DFT results

1. W6PtNi in P4/mmm: mTASK average DOS within approximately ±0.2 eV of the Fermi level 0.669 states/eV per atom
2. hexagonal SnSSe in P6₃mc, no. 186: r²SCAN+rVV10 a 3.745 Å, length of lattice vector c 12.24 Å, density 5.132 g/cm3, nearest-neighbor distance averaged over all atoms 2.631 Å
3. tetragonal Pb₄ZnSe₂Te₃ in I4mm, no. 107: r²SCAN+rVV10 theoretical Eg^dir 0.829 eV
4. rhombohedral PtAuPb₂ in R3̄m, no. 166: r²SCAN volume 24.4 A^3/atom
5. 2H-NbS₂ in P6₃/mmc, no. 194, +1% uniaxial strain along [11-20]: r²SCAN+D3(BJ) average DOS within approximately ±0.2 eV of the Fermi level 0.894 states/eV per atom, strain energy 0.886 meV/atom, applied uniaxial stress (σ > 0 for tension) 1.571 GPa
6. Fe2TlTe3 in Cmcm, spins parallel: MS0 average DOS within approximately ±0.4 eV of the Fermi level 0.449 states/eV per atom, spin polarisation of the electronic states near the Fermi level 63.82 %, largest on-site spin moment 2.490 μ_B
7. tetragonal TaW₆Co in P4/mmm, no. 123, on the lattice of TaW6Mo: HSE06 average DOS within approximately ±0.2 eV of the Fermi level 0.350 states/eV per atom, spin polarisation of the electronic states near the Fermi level 10.67 %, largest on-site spin moment 2.067 μ_B
8. rhombohedral SrBiFeZrO₆ in R3, no. 146: MS2 (remark: not the ground state) largest on-site spin moment 0.867 μ_B